Q: What does GGA-PBEsol give for sphalerite-structure AlN:(Ca,Zr) with 16.7 at.% Ca and 16.7 at.% Zr relative to all cations (zero stress, one Al₃₂Ca₈Zr₈N₄₈ special quasirandom structure (SQS)) (remark: not checked against measurements)?
A: The energy relative to the wurtzite phase is 71.2 meV per formula unit.

Q: What does GGA-PBEsol give for halite-type AlN with yttrium replacing 8.33% of the host cations (zero stress, one Al₄₄Y₄N₄₈ special quasirandom structure (SQS)) (remark: the same calculation in r2SCAN+rVV10 missed its lab check)?
A: The energy relative to the wurtzite phase is 242.3 meV per formula unit.

Task: estimate the LDA result for B-alloyed layered hexagonal AlN (buckling fixed at zero) with an overall B cation fraction of 25% and doped and undoped layers alternating along the c axis (Al₃₆B₁₂N₄₈ periodic cell, no epitaxial constraint, relaxed lattice) (remark: not checked against measurements).
Answer: energy relative to the wurtzite phase 305.5 meV per formula unit

Task: estimate the GGA-PBEsol result for chromium-doped zinc blende AlN, 4.17 at.% on the cation sublattice (zero stress, one Al₄₆Cr₂N₄₈ special quasirandom structure (SQS)) (remark: not checked against measurements).
Answer: energy relative to the wurtzite phase 39.3 meV per formula unit